Computed values

low-density non-crystalline InGaZnO4 (mass density 5.53 g/cm³), O atom (bonded to 1 In, 1 Ga and 1 Zn; 2.79 Å from the defect) at an O vacancy with one H 2.5 Å away (charge -1; as H on metal; the missing O was bonded to 4 In; the metals nearest to the vacant site are In at 1.9 Å, In at 2.0 Å, In at 2.5 Å, In at 2.7 Å and Ga at 3.6 Å); r2SCAN (remark: such values missed their lab check; a learned potential made the glass; metals trap two of the electrons, and in HSE06 such forms are almost never as stable as charge +1; includes a lasting rearrangement of the glass); quadrupole coupling C_Q of ¹⁷O: 4.92 MHz; field-gradient asymmetry η: 0.41
Nb (Im-3m), free-standing 1.54 nm diameter [110] nanowire, 48 atoms per repeat; r2SCAN (remark: magnetic here, unlike the bulk, perhaps spuriously); mean change in bond length on relaxing from the ideal cut: -1.8 %; largest distance between nuclei across the wire: 14.6 Å
hydroxylated α-Al2O3(0001) with a bridging OH density of 15.3 nm⁻², band of the bend of OH bonded to two Al (mixed with the Mo-F stretch of F bonded to Mo; the 4th highest in wavenumber of 4 such; one mode per cell) at the reacting site before the step O-H* + O-MoF5* → (O)2MoF4* + HF (earlier: MoF6 binds at O-H and loses F as HF), 1.4 nm² cell; PBEsol (remark: not checked against measurements; less sure, as it couples to atoms that were held; rough, from few k-points); infrared intensity (per cell, summed over both in-plane directions): 210 km/mol
monoclinic ZrO2, Cl_O–La_Zr, charge +2, on the O site with 3 Zr at 2.05 to 2.16 Å, atom: Cl with 2 O at 1.81 to 2.05 Å, 3 Zr at 2.51 to 3.23 Å and 1 La at 2.85 Å, part of the defect; PBEsol ΔSCF on r²SCAN geometries (remark: such values missed their lab check, which had only other elements); core-level Cl 2p binding-energy shift (relative to Cl on O's site at charge +1): 1.92 eV
substitutional chlorine impurity (Cl_O) in an amorphous oxide of Ga and Zn in the atomic ratio 1:1, at an O site originally bonded to Ga at 1.84 Å, Ga at 1.86 Å, Zn at 1.94 Å; HSE06 (relaxed in HSE06) (remark: a learned potential made the glass; not checked against measurements; one site in one model; includes a lasting rearrangement of the glass); Fermi level, counted upwards from the conduction band minimum, at which the ion takes two electrons and parts into a neutral O vacancy and a distant ion (charge +1): 0.07 eV
CH3CH2I adsorbed on Rh(111) precovered with 9.9 CO per nm², 1.01 nm² cell; rev-vdW-DF2; shortest bond from adsorbate I to surface Rh: 2.72 Å; longest C-H bond length within the adsorbate: 1.10 Å; C-C bond length within the adsorbate: 1.50 Å; C-I bond length within the adsorbate: 2.25 Å
added bromine atom in amorphous WN, mean over cells; r2SCAN (remark: not checked against measurements; a site's energy may be too low, if the glass itself settled; a most stable site has a host atom moved to another place, and a lower one may have been missed; the glass itself settled at a site, which makes this unsure; a learned potential made the glass); zero-point correction to the solution energy at the most stable site (from Br2 gas): 0.02 eV
wurtzite GaN, Mn_Ga–H_i, charge 0, spin 5/2, about C3v symmetry, nucleus: Mn with 1 H at 1.90 Å and 4 N at 2.00 to 2.46 Å, part of the defect and with the most spin; HSE06; net spin on the atom (in its Voronoi cell): 4.414 electrons; net s spin on the atom (in its PAW sphere): 0.049 electrons; net p spin on the atom (in its PAW sphere): 0.066 electrons; net d spin on the atom (in its PAW sphere): 4.230 electrons
3C-SiC (F-43m), B_Si–B_Si, 3C polytype, charge -1, spin 1/2, about Cs symmetry, nucleus: C with 1 B at 1.67 Å and 2 Si at 1.87 Å, with the most spin; HSE06; principal ¹³C hyperfine value (smallest in size): 16.9 MHz; principal ¹³C hyperfine value (middle in size): 17.5 MHz; principal ¹³C hyperfine value (largest in size): 178 MHz; core-polarization part of the isotropic ¹³C hyperfine coupling: -61.4 MHz
amorphous Ga2O3, O atom (bonded to 3 Ga; 2.43 Å from the defect) at an O vacancy with one H 2.6 Å away (charge -1; as H on metal; the missing O was bonded to 4 Ga; the metals nearest to the vacant site are Ga at 1.5 Å, Ga at 1.8 Å, Ga at 2.3 Å, Ga at 2.3 Å and Ga at 3.3 Å); LAK on r²SCAN geometries (remark: such values missed their lab check; a learned potential made the glass; metals trap two of the electrons); quadrupole coupling C_Q of ¹⁷O: 4.19 MHz
F-terminated Si(111) (one F per top-layer Si atom), Al atom (in C2H6AlCl; bonded to 2 C and Cl, and to F of the surface) of reacted AlMe2Cl (turned into C2H6AlClF (with F from the slab, on Si)), coverage 0.87 per nm²; PBEsol ΔSCF on r²SCAN+rVV10 geometries (remark: not checked against measurements; an idealized termination; other products may be lower); core-level Al 2p3/2 binding-energy shift (relative to Al bonded to 2 C and Cl in gaseous AlMe2Cl): -0.91 eV
hydroxylated hexagonal La2O3(0001), with 10.0 OH per nm², O atom (in C4H10AlO; bonded to C and Al, and to La of the surface; accepting 2 H bonds from O) of the adsorbed product of the step O-H* + AlMe2(OiPr) → O-AlMe(OiPr)* + CH4, coverage 0.83 per nm²; r²SCAN+rVV10 (remark: one of several forms of this termination; the surface is metastable, as it has a lower form; the product may have lower forms); bond length O-C: 1.43 Å; bond length O-Al: 1.79 Å; bond length O-La (to the surface): 3.03 Å; shortest hydrogen-bond length from H to its acceptor (accepted from O): 2.08 Å; height above the adsorbate-free surface's top heavy atom: 1.2 Å
quartz (SiO2) (P3_221), N_O–Li_i, net spin 1 μB at charge -1 and 0 μB at charge -2, in a metastable form at charge -1; DD-r²SCAN (remark: one charge is never the lowest (negative U); the pair isn't bound at some charges; one vibration describes it poorly; such values missed their lab check); Huang Rhys factor (charge -1, from the geometry of charge -2): 35; effective phonon energy (charge -1, along the -1/-2 configuration coordinate): 61 meV; Huang Rhys factor (charge -2, from the geometry of charge -1): 69; effective phonon energy (charge -2, along the -1/-2 configuration coordinate): 37 meV; emission width at 0 K (hole capture at charge -2): 0.61 eV
amorphous In-Ga-Zn oxide (In:Ga:Zn = 1:4:1), Ga atom (neighbours O at 1.83, 1.84 and 1.89 Å; H at 1.56 Å; nearest metal Ga at 3.12 Å; 1.5 Å from the defect) at an O vacancy holding two H (charge +2; as one H on metal and a hydroxyl; the missing O was bonded to 3 Ga; nearest metals Ga at 1.5 Å, Zn at 2.9 Å, Ga at 3.0 Å, Ga at 3.0 Å and Ga at 3.0 Å); r2SCAN (remark: not checked against measurements; a learned potential made the glass; includes a lasting rearrangement of the glass; without the cell's charged background, about 0.2 eV higher per unit of positive charge; with the core hole its sign may differ); initial-state Ga 1s binding-energy shift (relative to its element's mean in the defect-free film): -0.23 eV; initial-state Ga 1s binding-energy shift (relative to the same atom without the defect): -0.12 eV
MoSi2 (I4/mmm), F_i, another low site, F next to 1 Si and 2 Mo, 1.07 Å from the nearest ideal Si site; r2SCAN; vibrational energy ħω of F in the fixed host (lowest of three modes): 45 meV; vibrational energy ħω of F in the fixed host (middle of three modes): 60 meV; vibrational energy ħω of F in the fixed host (highest of three modes): 60 meV
alpha-quartz GeO2 (P3121), Hf on Ge's site, charge +1, spin 1/2, about C1 symmetry, nucleus: Ge with 4 O at 1.72 to 1.74 Å, 4.33 Å from the atom with the most spin; DD-PBE0 on HSE06 geometries (remark: the isotropic part lacks core polarization); isotropic ⁷³Ge hyperfine coupling a: 1.07 MHz; axial ⁷³Ge hyperfine coupling b (A∥ = a + 2b): -0.03 MHz